Task: estimate the r²SCAN+rVV10 result for the reaction Si-H + HCl → Si-Cl + H2 of one molecule with one Si-H bond in a-SiCN:H with 39 at.% H (modeled as Si36N22C28H54) (at one 1.49 Å bond picked as typical, with the attacked Si bonded to 1 H, 2 N and 1 C, and the leaving H to 1 Si, before the molecule comes) (remark: the glass is a bond-switching model).
Answer: net charge on the attacked Si by Bader partitioning 2.90 e and atoms-in-molecules (AIM) net charge of the leaving hydrogen -0.68 e

Task: estimate the r²SCAN+rVV10 result for the reaction Si-H + NH3 → Si-NH2 + H2 of one molecule with one Si-H bond in hydrogenated amorphous silicon nitride (SiN:H) with 20% H (modelled as Si44N62H26) (at one 1.48 Å bond picked for a low transition state, with the attacked Si bonded to H at 1.48, N at 1.72, N at 1.73 and N at 1.75 Å, and the leaving H to 1 Si, at the transition state) (remark: the glass is a bond-switching model; the highest of 2 saddles).
Answer: net charge on the attacked Si by Bader partitioning 3.01 e, atoms-in-molecules (AIM) net charge of the leaving hydrogen -0.46 e, Bader charge on the N atom of the molecule -1.48 e and Bader effective charge of the H atom that undergoes transfer 0.46 e

Q: What does r²SCAN+rVV10 give for the reaction Si-H + HF → Si-F + H2 of one molecule with one Si-H bond in non-crystalline SiC hydrogenated to 42 at.% H (cell formula Si40C44H60) (at one 1.5 Å bond picked for a low product, with the attacked Si bonded to 1 H and 3 C, and the leaving H to 1 Si, with the molecule beside it, before it reacts) (remark: the glass is a bond-switching model)?
A: The net charge on the attacked Si by Bader partitioning is 2.72 e, the atoms-in-molecules (AIM) net charge of the leaving hydrogen is -0.68 e, the Bader charge on the F atom of the molecule is -0.78 e and the Bader effective charge of the H atom that undergoes transfer is 0.71 e.

Task: estimate the r²SCAN+rVV10 result for the reaction Si-CH3 + HCl → Si-Cl + CH4 of one molecule with one Si-CH3 bond in porous organosilicate glass (SiCOH) with a CH3:Si ratio of 2:3 (Si27C18O45H54 model) (product geometry after breaking one typical 1.83 Å bond that joined the target Si (neighbors: 3 O, 1 C) to the leaving C (neighbors: 3 H, 1 Si, angles to this bond 110°, 111° and 111°)) (remark: the glass is a bond-switching model).
Answer: net charge on the attacked Si by Bader partitioning 3.20 e and Bader charge on the Cl atom of the molecule -0.76 e

Q: What does r²SCAN+rVV10 give for the reaction Si-N + H2O → Si-OH + H-N of one molecule with one Si-N bond in Si28B24N54C8H10 model of amorphous SiBCN with 8 at.% hydrogen (at one 1.74 Å bond picked as typical, with the attacked Si bonded to 4 N, and the leaving N to 1 B and 2 Si at angles of 116° and 121° to the bond, in the product) (remark: the glass is a bond-switching model; other bonds change too; the attacked bond doesn't fully break)?
A: The net charge on the attacked Si by Bader partitioning is 3.13 e, the atoms-in-molecules (AIM) net charge of the leaving nitrogen is -2.08 e, the Bader charge on the O atom of the molecule is -1.45 e and the Bader effective charge of the H atom that undergoes transfer is 0.49 e.

Task: estimate the r²SCAN+rVV10 result for the reaction Si-C + H2 → Si-H + H-C of one molecule with one Si-C bond in OSG (SiCOH) with a Si-CH2-Si to Si-O-Si ratio of 1:3 (Si32C16O48H32 cell) (saddle-point configuration for scission of one 1.87 Å bond selected as typical, 1 O and 3 C on the attacked Si, 2 H and 2 Si on the outgoing C, whose other bonds start at 109°, 110° and 116° to it) (remark: the glass is a bond-switching model; other bonds change too).
Answer: net charge on the attacked Si by Bader partitioning 2.89 e, atoms-in-molecules (AIM) net charge of the leaving carbon -1.15 e, Bader charge of the molecule's attacking hydrogen -0.58 e and Bader effective charge of the H atom that undergoes transfer 0.09 e

Task: estimate the r²SCAN+rVV10 result for the reaction Si-O + HCl → Si-Cl + H-O of one molecule with one Si-O bond in amorphous SiO2 with one OH group per six Si atoms (Si36O75H6 model) (local environment of one typical 1.64 Å bond before the molecule approaches: 4 O around the attacked Si, 2 Si around the departing O, with a 132° bond angle at the latter) (remark: the glass is a bond-switching model).
Answer: net charge on the attacked Si by Bader partitioning 3.27 e and atoms-in-molecules (AIM) net charge of the leaving oxygen -1.63 e

Task: estimate the r²SCAN+rVV10 result for the reaction Si-F + HCl → Si-Cl + HF of one molecule with one Si-F bond in fluorine-doped silicate glass (SiOF) with 7 at% F (Si36F8O68 supercell) (at one 1.58 Å bond picked as typical, with the attacked Si bonded to F at 1.58, O at 1.60, O at 1.60 and O at 1.62 Å, and the leaving F to 1 Si, at the transition state) (remark: the glass is a bond-switching model).
Answer: net charge on the attacked Si by Bader partitioning 3.21 e, atoms-in-molecules (AIM) net charge of the leaving fluorine -0.79 e, Bader charge on the Cl atom of the molecule -0.63 e and Bader effective charge of the H atom that undergoes transfer 0.64 e

Task: estimate the r²SCAN+rVV10 result for the reaction Si-O + H2S → Si-SH + H-O of one molecule with one Si-O bond in amorphous SiO2 network (pre-reaction complex at a representative 1.62 Å Si–O bond, attacked Si coordinated by 4 O, leaving O by 2 Si at 142° to that bond) (remark: a learned potential made the glass).
Answer: net charge on the attacked Si by Bader partitioning 3.25 e, atoms-in-molecules (AIM) net charge of the leaving oxygen -1.64 e, Bader charge on the S atom of the molecule 0.07 e and Bader effective charge of the H atom that undergoes transfer -0.02 e

Q: What does r²SCAN+rVV10 give for the reaction Si-O + NH3 → Si-NH2 + H-O of one molecule with one Si-O bond in Si40O40N18C10H14 model of amorphous SiOCN with 11 at.% hydrogen (product structure for one 1.62 Å bond taken as typical, between an attacked Si with 3 O and 1 N nearest neighbours and a leaving O with 2 Si at 120° to the bond) (remark: the glass is a bond-switching model; the attacked bond doesn't fully break)?
A: The net charge on the attacked Si by Bader partitioning is 3.20 e, the atoms-in-molecules (AIM) net charge of the leaving oxygen is -1.53 e, the Bader charge on the N atom of the molecule is -1.58 e and the Bader effective charge of the H atom that undergoes transfer is 0.67 e.

Task: estimate the r²SCAN+rVV10 result for the reaction Si-O + NH3 → Si-NH2 + H-O of one molecule with one Si-O bond in amorphous silicon oxycarbide with 9% C and no H (modelled as Si42C10O64) (at one 1.66 Å bond picked as typical, with the attacked Si bonded to 3 O and 1 C, and the leaving O to 2 Si at an angle of 129° to the bond, at the transition state) (remark: the glass is a bond-switching model).
Answer: net charge on the attacked Si by Bader partitioning 3.10 e, atoms-in-molecules (AIM) net charge of the leaving oxygen -1.53 e, Bader charge on the N atom of the molecule -1.59 e and Bader effective charge of the H atom that undergoes transfer 0.58 e

Task: estimate the r²SCAN+rVV10 result for the reaction Si-N + NH3 → Si-NH2 + H-N of one molecule with one Si-N bond in amorphous Si2N2O network (molecule adsorbed but not yet reacted at one 1.72 Å bond chosen as representative, with 4 N around the target Si and 3 Si around the leaving N, at 118° and 128° to the bond) (remark: a learned potential made the glass).
Answer: net charge on the attacked Si by Bader partitioning 3.10 e, atoms-in-molecules (AIM) net charge of the leaving nitrogen -2.32 e, Bader charge on the N atom of the molecule -1.31 e and Bader effective charge of the H atom that undergoes transfer 0.47 e

Task: estimate the r²SCAN+rVV10 result for the reaction Si-CH3 + HCl → Si-Cl + CH4 of one molecule with one Si-CH3 bond in organosilicate glass (SiCOH) with one methyl group to three Si (modelled as Si30C10O55H30) (at one 1.84 Å bond picked as typical, with the attacked Si bonded to 3 O and 1 C, and the leaving C to 3 H and 1 Si at angles of 107°, 113° and 114° to the bond, in the product) (remark: the glass is a bond-switching model).
Answer: net charge on the attacked Si by Bader partitioning 3.20 e and Bader charge on the Cl atom of the molecule -0.76 e

Task: estimate the r²SCAN+rVV10 result for the reaction Si-N + H2O → Si-OH + H-N of one molecule with one Si-N bond in a-SiCN:H with 21 at.% H (modeled as Si46N32C26H28) (single representative site, initially r(Si–N) = 1.79 Å, 4 N on the attacked Si, 3 Si on the leaving N, angles to the bond 115°/124°, transition state) (remark: the glass is a bond-switching model).
Answer: net charge on the attacked Si by Bader partitioning 2.99 e, atoms-in-molecules (AIM) net charge of the leaving nitrogen -2.16 e, Bader charge on the O atom of the molecule -1.38 e and Bader effective charge of the H atom that undergoes transfer 0.55 e